With r2SCAN meta-GGA, we obtain for a sheet of InS an EA of 4.4 eV.
With HSE06 hybrid DFT, we obtain for the monoclinic HfO₂(100) surface in P2₁/c, No. 14 (15.1 Å film) an EA of 2.9 eV. Experimentally, HfO2 (phase not stated) has an electron affinity of 2.5 eV.
Calculations on the KNaTeBr₆(112̄0) surface in P312, No. 149 (14.7 Å film) with r2SCAN meta-GGA yield an EA of 4.8 eV.
With r2SCAN meta-GGA, we obtain for the GaAlAsSb(010) surface in Pmm2, No. 25 (14.6 Å film) an EA of 4.2 eV.
Calculations on the Sr₂YSbO₆(010) surface in P2₁/c, No. 14 (5.9 Å film) with DFT (PBEsol) yield an EA of 2.7 eV.
Calculations on the (11-20) surface of Cd5SSe3Te in R3m (8.6 Å film) with DFT (PBEsol) yield an EA of 4.3 eV.
Calculations on an atomically thin sheet of InSiTe₃ in P3̄1m, No. 162 (3 layers) with r2SCAN+D3(BJ) yield an EA of 4.6 eV.
Calculations on the (001) surface of MgCuP in P4/nmm (12.2 Å film) with sX-LDA yield an EA of 3.1 eV.